Computed values

Within ωB97X-D3(BJ), gaseous Ru(vtms)(CO)3⁺ (doublet, cation of: tricarbonyl(vinyltrimethylsilane)ruthenium) is found to have a shortest Ru–C bond length (central atom to ligand) of 1.934 Å, a longest center-to-ligand Ru–C distance of 2.395 Å, a smallest carbon–ruthenium–carbon angle of 89 degrees, a largest carbon–ruthenium–carbon bond angle of 176 degrees, a smallest C-Ru-vtms angle of 90 degrees and a largest C-Ru-vtms angle of 176 degrees.